First-principles data

gaseous SnCl2(NCMe) (name: (acetonitrile)dichlorotin) was studied in binary-encounter-Bethe (BEB) theory on Hartree-Fock orbitals with an ωB97M-V threshold (remark: not checked against measurements), where its total electron-impact ionization cross section at 10 eV equals 0.0968 Å², its total electron-impact ionization cross section at 12 eV equals 0.588 Å², its total electron-impact ionization cross section at 15 eV equals 2.57 Å², its total electron-impact ionization cross section at 20 eV equals 6.25 Å², its total electron-impact ionization cross section at 30 eV equals 11.3 Å² and its total electron-impact ionization cross section at 50 eV equals 15.3 Å².
Within HSE06, interstitial B in diamond cubic Si [Fd-3m] (in its lowest form at each charge) is found to have a lowest principal value of the elastic dipole (positive if it expands the crystal) (charge +1, Fermi level at the valence band top) of -3.8 eV, a middle principal value of the elastic dipole (positive if it expands the crystal) (charge +1, Fermi level at the valence band top) of -1.1 eV and a highest principal value of the elastic dipole (positive if it expands the crystal) (charge +1, Fermi level at the valence band top) of -1.1 eV.
A surface Mo atom (bonded to H, O and 10 Mo, and to S of the adsorbate; 1.1 Å below the adsorbate-free surface's top heavy atom) beside reacted HexSH (split into C6H13S (on Mo) and H (on Mo)) on Mo(110) slab with a p(2×1) array of O adatoms in threefold-coordinated hollows (½ monolayer) (adsorption density 0.89 nm⁻²) was studied in PBEsol ΔSCF on r²SCAN+rVV10 geometries (remark: its lab check passed, but had no case like this; other products may be lower), where its core-level Mo 3d5/2 binding energy (from the Fermi level, calibrated to one measured line) equals 228.09 eV and its core-level Mo 3d5/2 binding-energy shift (relative to the substrate's own line) equals 0.20 eV.
PF adsorbed on Al-terminated RuAl(100) was studied in RPBE//rev-vdW-DF2 (remark: the same calculation in rev-vdW-DF2 missed its lab check; some starts fell apart, so it may be short-lived), where its formation energy (against HF(g), PH3(g) and H2(g)) equals -0.86 eV.
Within ωB97M-V, the gas-phase reaction Mo(OtBu)4 → Mo(OH)(OtBu)3 + Me2C=CH2 (remark: a ground state's spin is unsure; the program warned about an electronic state) is found to have a magnitude of the transition state's imaginary frequency of 786 cm-1, a C-H distance in the transition state (breaking bond) of 1.191 Å, a O-C distance in the transition state (breaking bond) of 2.458 Å and a O-H distance in the transition state (forming bond) of 1.567 Å.
Within scalar-relativistic r²SCAN, an isolated neutral Cl–Y atom pair (lowest electronic state found, positive when Y carries the partial positive charge) is found to have a dipole moment (0.5 Å apart) of 1.93 D, a dipole moment (0.6 Å apart) of 2.60 D, a dipole moment (0.7 Å apart) of 2.25 D, a dipole moment (0.8 Å apart) of 1.61 D, a dipole moment (0.9 Å apart) of 1.26 D and a dipole moment (1 Å apart) of 1.18 D.
Within PBEsol, a Zr-for-Ta substitution (Zr_Ta) in cubic tantalum monocarbide (remark: not checked against measurements) is found to have a relaxation volume of 2.9 Å³, a slope of the formation energy with tensile biaxial strain in the (001) plane of -105 meV/% and a slope of the formation energy with tensile strain under uniaxial stress along [100] of -45 meV/%.
The etch step *TiCl3 + HCl(g) → *TiCl3-Cl + H (on 1 O) (HCl splitting its H-Cl bond; once the site has reacted with 3 HCl) on clean anatase TiO2(101) (1.16 nm² surface cell) was studied in r²SCAN+rVV10 (remark: the saddle covers only a later part of the step; the saddle may be that of another motion), where its Ti-Cl distance at the transition state (a bond that the reaction forms) equals 3.74 Å, its Cl-H distance at the transition state (a bond that the reaction breaks) equals 1.29 Å and its lower bound on the transition state's imaginary frequency equals 249 cm-1.